Simulation summary

Formula & Symmetry & Case & Theory & Remark & Result \\
\hline
Al(111) with H at the transition state for inward diffusion & - & 2.0 H atoms per nm², between the lowest-energy surface and subsurface (depth ≤ 2.15 Å) sites & rev-vdW-DF2 & - & signed vertical distance of H above the clean slab's top atoms -1.24 angstrom; nearest-neighbor H–Al distance 1.87 angstrom; net charge on hydrogen (Bader partitioning) -1.07 e \\
gas-phase reaction Al(CH3CH(CH3)O)I2 → AlI2 + CH3CH(CH3)O & - & - & CCSD(T)//PBE0-D3(BJ) & not checked against measurements & ΔH_rxn at 298 K 473.6 kJ mol⁻¹ \\
Ta2Se3 & #11 & crystal structure from r2SCAN, cell edges b, a, c in order of increasing length & LAK + Boltzmann transport with a constant mean free path & not checked against measurements & Δρ⊥/ρ0 (orbital, averaged over three axes, Bλ = 100 T·nm) 3.5 %; Δρ⊥/ρ0 (orbital, averaged over three axes, Bλ = 1000 T·nm) 85 %; ordinary (orbital) longitudinal magnetoresistance averaged over three axes at a field–mean-free-path product of 100 T nm 1.9 %; ordinary (orbital) longitudinal magnetoresistance averaged over three axes at a field–mean-free-path product of 1000 T nm 34 % \\
AlTi & #123 & isolated [001] nanowire with a diameter of 0.78 nm, made, indices of the four-atom cell, 12 atoms per repeat, as Al6Ti6 & r²SCAN & magnetic here, unlike the bulk, perhaps spuriously & Fermi-level density of states D(EF) after broadening (EF lying in the energy gap) 0.167 states/(eV atom) \\
PtSi & #62 & isolated [001] nanowire with a diameter of 0.62 nm, made, 12 atoms per unit cell, composition Pt6Si6, T = 300 K, transport along the wire axis & RPBE on rescaled r2SCAN geometries & not checked against measurements; partly reconstructed from the ideal cut & ballistic conductance Gb with EF shifted by -0.2 eV 1.44 G₀; ballistic conductance Gb with EF shifted by -0.1 eV 0.832 G₀; ballistic conductance Gb with EF shifted by +0.1 eV 0.831 G₀; ballistic conductance Gb with EF shifted by +0.2 eV 1.37 G₀ \\
bare monoclinic HfO2(-111) & - & ordered monolayer of the thiol C18H38S (R-SH → RS* + H*, R = octadecyl, H* on a surface anion) & rev-vdW-DF2 & this kind of calculation missed its lab check; at one density or more, protons moved, so the layer isn't quite the equation's product & energetically most favourable coverage on a per-molecule basis, of 2.29 and 4.58 2.29 molecules/nm² \\
Cu & #225 & Ti-P complex formed by replacing two Cu atoms with one Ti and one P, supercell size: 108 sites & RPBE on rescaled r2SCAN geometries & not checked against measurements; only an order of magnitude, with no vibrational entropy & common logarithm of the equilibrium pair formation constant at 100 °C (pairs over the product of unbound solutes, each normalised per host atom, at infinite dilution) 5.4; common logarithm of the equilibrium pair formation constant at 400 °C (pairs over the product of unbound solutes, each normalised per host atom, at infinite dilution) 3.5 \\
(Gd, F)-codoped Pbcn Hf0.5Zr0.5O2 with 6.25% of the cations replaced by Gd and 3.12% of the anions by F & - & relaxed lattice parameters and positions (zero stress), one Hf15Zr15Gd2O62F2 SQS, no configurational averaging & PBEsol & not checked against measurements & total energy difference with respect to the polar Pca2_1 polymorph 90.4 meV per formula unit \\